According to optB88-vdW, ZrSi₂O₆ (space group C222) (at 5 GPa) has a mean electron effective mass of 0.58 m_e.

According to r2SCAN, lanthanum scandium aluminum oxide (LaScAl₂O₆) (space group Imm2) (+1.6% biaxial strain in the (001) plane) has a mean electron effective mass of 1.62 m_e.

At the rev-vdW-DF2 level, nickel palladium tin sulfide (NiPdSn₂S₆) (space group Cm) (on the lattice of PdPtSn2S6) shows a mean electron effective mass of 0.45 m_e.

At the r2SCAN level, pyrochlore-type indium disilicate (+1.8% shear strain between [001] and [110]) shows a mean electron effective mass of 0.30 m_e.

According to HSE06, Zr3Pt4As4 (space group I-42m) has a mean electron effective mass of 0.25 m_e.

According to r²SCAN+rVV10, SnPbCd₂Br₄I₄ (space group P1̄) (+1.5% biaxial strain in the (100) plane) has a mean electron effective mass of 0.37 m_e.

At the r2SCAN level, CClN (space group I4mm) (remark: doubtful) shows a mean electron effective mass of 1.29 m_e.

According to SCAN+rVV10, Hf₂CN₄ (space group P3̄m1) (+3% biaxial strain in the (0001) plane, other dimensions held) has a mean electron effective mass of 0.89 m_e.